{"formula": "V2Mo2C3", "sg": "C2/m", "xc": "r2SCAN", "calculated VBM–CBM gap [eV]": 0.0}
{"formula": "PbAs2O6", "sg": "P-31m", "case": "start: HSE06", "xc": "G₀W₀@HSE06 with spin-orbit coupling", "calculated VBM–CBM gap [eV]": 4.9}
{"formula": "ReScMgN4", "sg": "R3", "xc": "HSE06", "calculated VBM–CBM gap [eV]": 3.4}
{"formula": "HgVO6P", "sg": "P21/c", "xc": "HSE06", "calculated VBM–CBM gap [eV]": 4.8}